Computed values

With r²SCAN, we obtain for the (10-10) surface of MgY3N (R-3c) (5.9 Å film) a density of states within about 0.2 eV of the Fermi level of 0.881 states/eV per atom.
Calculations on Al₉NbTi₂ (I4/mmm) with r²SCAN yield a density of states within about 0.4 eV of the Fermi level of 0.334 states/eV per atom.
Calculations on AlCaGa₂Mg (I4̄m2) with LDA (remark: doubtful: it includes the strain energy of another functional's geometry) yield a formation energy of -0.38 eV per atom.
Calculations on N substituting for S in RbTlS (P3m1) (1 in 9) with HSE06 yield a substitution energy of 4.62 eV.
With r²SCAN, we obtain for the (100) surface of Sc5Co2In4 (Pbam) (3.7 Å film) a mean distance to the nearest neighbour of 2.567 Å, a distance between the film's outermost nuclei of 3.378 Å and a shortest distance between two atoms of 2.322 Å.
Calculations on Nb₄Ni₃PtSi₈ (I4̄2m) with PET-OMat-S (machine-learned potential) yield a bulk modulus of 163 GPa.
Calculations on the (001) surface of ScPd4Au5 (P-1) (18.2 Å film) with HSE06 yield a work function of 4.82 eV.
With LDA, we obtain for the (100) surface of UIr2Ge2 (P4/nmm) (8.3 Å film) (remark: not the ground state) a magnetic moment of 0.30 μB per atom.
With r²SCAN, we obtain for ordered Ag₂Al₀.₅Ga₀.₅ (P321) a volume of 16.6 Å³ per atom.
With PBEsol+SOC, we obtain for the (010) CoFeSi surface (Pnma) (3.7 Å slab) a work function of 4.82 eV.
Calculations on the (100) Mo₂Nb₃W surface (Cmmm) (9.0 Å slab) with PBEsol (remark: doubtful: the cells may differ in a second way, such as a distortion that only some of them made, so their differences needn't come from the stated change) yield a surface energy of 2.86 J/m².
Calculations on Ca3W2N6 (I4/mmm) with MACE-MPA-0 (machine-learned potential) yield a volume of 13.9 Å³ per atom.